Calculated properties

formula	case	functional	remark	electric quadrupole coupling constant C_Q of the O-17 nucleus [MHz]	electric field gradient asymmetry parameter
low-density non-crystalline InGaZnO4 (mass density 5.24 g/cm³)	O atom (of a hydroxyl; neighbours Ga at 1.84 Å (which has 4 O), Zn at 2.00 Å (4 O); H at 0.982 Å; 0.98 Å from the defect) at interstitial H (charge +1; as a hydroxyl; nearest metals Ga at 2.3 Å, Zn at 2.6 Å, Zn at 2.8 Å, Ga at 3.3 Å and In at 3.5 Å)	r2SCAN meta-GGA	such values missed their lab check; a learned potential made the glass	7.55	0.51